r2SCAN run on interstitial Nb in amorphous Ru37Ta37N26, relaxation started from the biggest holes in the network, averaged over sites (remark: this method missed its lab check; a learned potential made the glass; single hops understate the barrier to diffusion) finished: E_m of the easiest single hop = 1.76 eV, transition-state solution energy for the easiest hop, relative to bulk niobium = 1.88 eV
RPBE + dilute-defect thermodynamics with r2SCAN vibrations run on WSi2 (I4/mmm), W vacancy (remark: the same calculation in r2SCAN missed its lab check on diffusion in compounds; may not be converged with the cell's size) finished: log₁₀ of the thermal-equilibrium defect concentration per lattice site at 400 °C at exact stoichiometry = -12.6, lg c_d at thermal equilibrium, 400 °C, +0.2 at.% Si off stoichiometry, c_d per lattice site = -2.5, lg c_d at thermal equilibrium, 400 °C, +0.2 at.% W off stoichiometry, c_d per lattice site = -31.3
rev-vdW-DF2 on r2SCAN+rVV10 geometries run on H-containing amorphous SiOCN (11 at.% H, simulated as Si40O40N18C10H14), reaction Si-C + H2S → Si-SH + H-C of one molecule with one Si-C bond, site picked for a low transition state and a low product: 1.98 Å bond, attacked Si coordinated by 2 O, 1 N and 1 C, leaving C coordinated by 2 H and 2 Si at 97°, 109°, 140° to the bond (remark: not checked against measurements; the glass is a bond-switching model; includes a lasting rearrangement of the glass) finished: ΔE(free molecule + empty glass → pre-reaction complex) = 0.25 eV
r2SCAN on HSE06 geometries run on elemental silicon-I, nearest-neighbor Cr_{i}–Au_{Si} pair, charge 0, spin 3/2, about C3v symmetry, nucleus: Si with 3 Si at 2.35 to 2.36 Å, 1 Au at 2.50 Å and 1 Cr at 2.69 Å, 2.69 Å from the atom with the most spin, mean of 3 alike (remark: may be spin-contaminated; sensitive to the k-mesh; the isotropic part lacks core polarization) finished: A_iso(²⁹Si) = 40.6 MHz, b(²⁹Si) (A∥ = a + 2b) = 6.21 MHz
HSE06 on r2SCAN geometries run on amorphous Ga-Zn oxide (Ga:Zn = 1:2), Zn atom (neighbours O at 1.99, 2.02 and 2.04 Å; H at 1.58 Å; nearest metal Zn at 2.80 Å; 1.58 Å from the defect) at interstitial H (charge -1; as H on metal; nearest metals Zn at 1.6 Å, Zn at 1.8 Å, Ga at 3.2 Å, Ga at 3.4 Å and Zn at 3.5 Å) (remark: such values missed their lab check; a learned potential made the glass; usually not the lowest form at this charge; includes a lasting rearrangement of the glass) finished: ⁶⁷Zn NMR quadrupolar coupling parameter C_Q = 29.9 MHz, electric field gradient asymmetry parameter = 0.69
r2SCAN run on Cl/GaAs(110) at a coverage of 1.5 atoms/nm² on the initially bare surface, recoil ejection of Cl from the surface, Cl recoil perpendicular to and away from the surface, outermost site, 1 Cl–Ga surface bond, cell area 1.35 nm², 0 K (remark: not checked against measurements) finished: vertical dissociation energy for removing a neutral chlorine atom at fixed geometry = 4.08 eV
rev-vdW-DF2 run on solid Ca(dme)(C5H5)2, molecular crystal, space group Fdd2, 2 formula units per primitive cell finished: mean Ca–O bond distance = 2.435 Å, mean Ca–C bond distance = 2.680 Å, shortest intermolecular carbon–hydrogen contact distance = 2.59 Å, shortest intermolecular hydrogen–hydrogen contact distance = 2.23 Å, shortest intermolecular carbon–carbon contact distance = 3.60 Å
r2SCAN run on amorphous gallium zinc oxide with an atomic Ga:Zn ratio of 2:1, O atom (of a hydroxyl; neighbours Ga at 1.92 Å (which has 4 O), Zn at 2.04 Å (4 O), Zn at 2.43 Å (5 O); H at 0.992 Å; 0.99 Å from the defect) at interstitial H (charge -1; as a hydroxyl; nearest metals Zn at 2.3 Å, Ga at 2.4 Å, Ga at 2.5 Å, Ga at 2.7 Å and Ga at 2.8 Å) (remark: not checked against measurements; a learned potential made the glass; metals trap two of the electrons; includes a lasting rearrangement of the glass; without the cell's charged background, about 0.2 eV higher per unit of positive charge; with the core hole its sign may differ) finished: O 1s binding energy shift without final-state effects, relative to the O average in the defect-free film = 0.69 eV, initial-state O 1s core-level binding energy shift relative to the same atom in the defect-free structure = 0.84 eV
r2SCAN molecular dynamics run on monolayer of MoS2, one impact of a neutral 25 eV F atom, incident along the normal, on a line that passes 1.44 Å from S at the top and 1.89 Å from S at the top, slab at 0 K, at the moment of the greatest force on the projectile (remark: one trajectory, not a mean) finished: total force on the impinging particle = 12.1 eV/Å, projectile distance to the closest molybdenum atom = 1.72 Å, height of the topmost host atom minus that of the projectile = 0.85 Å, E_kin,proj = 17.26 eV
RPBE run on Pd diffusion along the coincidence interface between Cu (111) and the (0001) face of β-Si3N4, 9:1 surface unit cells, twist angle 0°, in-plane strain in Si3N4 of -0.3% and -0.3% (remark: the same calculation in r2SCAN missed its lab check; an idealized interface) finished: substitutional Pd energy relative to the most stable Pd site there = 0.00 eV, substitutional palladium–copper vacancy pair energy relative to the most stable palladium state there = 0.59 eV, E(Pd interstitial or interstitialcy) − E(most stable Pd state there) = 0.25 eV
r2SCAN on r2SCAN+rVV10 geometries run on hydroxylated monoclinic HfO2(-111) surface (2.3 terminal OH/nm², 2.3 bridging OH/nm²), O atom (bonded to C and Hf; one of 2 alike) of intact adsorbed Hf(OiPr)4, adsorbate coverage of 0.57 per nm² finished: ground-state q_Bader(O) = -1.23 e, QTAIM charge of O in the presence of the core hole, including the hole's charge = -0.72 e, adsorbate Bader electron gain in the core-hole state (overstates charge transfer) = 0.16, difference between the highest and lowest initial-state O 1s shifts of like atoms = 0.06 eV
harmonic transition-state theory on r2SCAN+rVV10//rev-vdW-DF2 run on reaction Ni(dmap)2* → Ni(CH3N(CH3)CH2C(CH3)O)(dmap)* + H* on Ni/Si-terminated NiSi(111) precovered with 3.9 CH3 per nm², 1.54 nm² cell, dmap: 1-dimethylamino-2-propoxide (remark: the same calculation in rev-vdW-DF2 missed its lab check on clean surfaces' barriers; a bond is so stretched that an adsorbate may be little more than its pieces; the barrier may be far too high, as the path may not begin at the reactant's lowest pose; the layer rearranges into a higher form than its reference, and a lower one may exist; may be too fast, as any rise to the separated fragments isn't counted) finished: log₁₀ of the forward rate constant k_f (s⁻¹) at 200 °C = -20.1, log₁₀ of the forward rate constant k_f (s⁻¹) at 300 °C = -14.0, log₁₀ of the forward rate constant k_f (s⁻¹) at 400 °C = -9.7
BEEF-vdW on rev-vdW-DF2 geometries run on clean θ-TaN(0001) slab terminated in Ta, ordered monolayer of the amine C6H7N (R-NH2 → RNH2*, R = phenyl), coverage 3.84 molecules nm⁻², 2 per surface cell (remark: this kind of calculation missed its lab check; such changes were mostly too negative; a ring has leant over, and binds through its carbons) finished: work function shift relative to the uncoated surface = -2.25 eV
RPBE//rev-vdW-DF2 run on SiBrCH3 surface species on tetragonal MoSi2(110) with Mo and Si in the outermost layer (remark: the same calculation in rev-vdW-DF2 missed its lab check; some starts fell apart, so it may be short-lived) finished: reaction energy of formation from gaseous CH4, SiH4, HBr and H2 = -0.62 eV
r2SCAN run on amorphous Ga-Zn oxide (Ga:Zn = 1:5), Zn atom (bonded to 4 O; 3.98 Å from the defect) at an O vacancy (charge 0; the missing O was bonded to 4 Zn; nearest metals Zn at 1.3 Å, Zn at 1.7 Å, Zn at 1.8 Å, Zn at 2.9 Å and Zn at 3.5 Å) (remark: such values missed their lab check; a learned potential made the glass) finished: ⁶⁷Zn NMR quadrupolar coupling parameter C_Q = 31.1 MHz, electric field gradient asymmetry parameter = 0.25
r2SCAN on r2SCAN+rVV10 geometries run on hydroxylated α-Al2O3 (0001) facet with bridge-bonded OH at a surface concentration of 15.3/nm², surface O atom (bonded to 2 Al, and to In of the adsorbate; level with the adsorbate-free surface's top heavy atom; one of 2 alike) beside the adsorbed product of the step O-H* + O-InMe2* → (O)2InMe* + CH4 (earlier: InMe3 binds at O-H and loses Me as CH4), adsorbate coverage of 0.73 per nm² (remark: the product may have lower forms) finished: ground-state q_Bader(O) = -1.50 e, QTAIM charge of O in the presence of the core hole, including the hole's charge = -0.87 e, difference between the highest and lowest initial-state O 1s shifts of like atoms = 0.05 eV